First-principles data

Calculations on the reaction Si-N + H2 → Si-H + H-N of one molecule with one Si-N bond in hydrogenated amorphous silicon carbonitride (SiCN:H) with 39% H (modelled as Si36N22C28H54) (at one 1.79 Å bond picked for a low transition state, with the attacked Si bonded to 1 N and 3 C, and the leaving N to 3 Si at angles of 106° and 115° to the bond, with the molecule beside it, before it reacts) with r2SCAN+rVV10 (remark: the glass is a bond-switching model) yield a distance between the attacked Si and the leaving N of 1.79 Å, a distance of the molecule's attacking hydrogen atom from the attacked silicon atom of 6.12 Å, an interatomic distance between the reacting molecule's attacking H and the migrating H of 0.75 Å and an internuclear distance r from the migrating H to the leaving-group N of 4.60 Å.
With r2SCAN+rVV10, we obtain for the reaction Si-N + HF → Si-F + H-N of one molecule with one Si-N bond in a-SiN:H with 20 at.% H (Si44N62H26 model) (at one 1.76 Å bond picked as typical, with the attacked Si bonded to 4 N, and the leaving N to 1 H and 2 Si at angles of 103° and 121° to the bond, in the product) (remark: the glass is a bond-switching model; the attacked bond doesn't fully break) a distance between the attacked Si and the leaving N of 1.91 Å, a r(Si_attacked–F_molecule) of 1.74 Å, a distance d(F–H) between the molecule's F and the H being transferred of 1.92 Å and an internuclear distance r from the migrating H to the leaving-group N of 1.02 Å.